When Zr3Si3N8 (R3) is calculated with GGA-PBE, the a-axis lattice constant is 9.298 Å, the cell length c is 6.746 Å, the density is 4.635 g/cm^3, the ⟨dNN⟩ is 1.814 Å, the minimum first-shell distance around Si is 1.714 Å and the distance from silicon to the furthest atom in its first coordination sphere is 1.833 Å.

When CaSbCl (Fmmm, no. 69) is calculated with DFT-LDA, the softest optical mode frequency at q = 0 (negative if unstable) is 61.32 cm-1.

When ZnHgSeTe (Pmm2) is calculated with GGA-PBE, the incompressibility is 43 GPa.

When SnSiGe2 (Pmm2, no. 25) (3 GPa) is calculated with GFN1-xTB (tight binding) (remark: without LO-TO splitting), the highest Γ-point phonon frequency is 361 cm-1.

When Zn3SiO5 (P4/nmm, no. 129) (+1% equibiaxial strain in (001)) is calculated with GGA-PBE, the a-axis lattice constant is 6.530 Å, the cell length c is 4.688 Å, the density is 5.054 g/cm^3, the ⟨dNN⟩ is 1.814 Å, the minimum first-shell distance around Zn is 1.914 Å and the distance from zinc to the furthest atom in its first coordination sphere is 2.405 Å.

When a sheet of Bi4S3Se3 is calculated with TPSS, the conduction band minimum below the vacuum level is 4.49 eV.

We ran MACE-MPA-0 (machine-learned potential) on Bi2Pb2O7 (Fd-3m) and found that its incompressibility is 101 GPa.

We ran r²SCAN on a sheet of V2Se3Te (+1.2% in-plane biaxial strain) and found that its magnetization M is 0.33 μB/atom.

When rutile VO2 (P42/mnm, no. 136) is calculated with GGA-PBEsol, the density of states N(E) averaged over approximately EF ± 0.2 eV is 0.521 states/eV per atom, the degree of spin polarisation around EF is 91.15 % and the maximum local spin moment is 0.820 μB.

When Ni2Ge (P63/mmc, no. 194) is calculated with GGA-PBEsol, the density of states N(E) averaged over approximately EF ± 0.2 eV is 0.601 states/eV per atom.

We ran GGA-PBE on HgCdC2O6 (R-3, no. 148) (+3% equibiaxial strain in (0001)) and found that its out-of-plane strain normal to (0001) is -4.346 %.

When PdTe2 (P-3m1, no. 164) (1.5 GPa) is calculated with r²SCAN, the volumetric strain is -2.747 %.